ordered Hf0.5Zr0.5O2 (space group P-1, no. 2), Rh incorporated on the Hf sublattice (Rh_Hf), chemically ordered alloy by HSE06 (remark: this charge state isn't settled) → nearest-neighbour Rh–O distance, charge state +3 1.81 angstrom, Δr(Rh) from the lattice site, q = +3 0.41 angstrom, nearest-neighbour Rh–O distance, charge state +1 1.89 angstrom, Δr(Rh) from the lattice site, q = +1 0.21 angstrom, nearest-neighbour Rh–O distance, charge state 0 1.92 angstrom, Δr(Rh) from the lattice site, q = 0 0.23 angstrom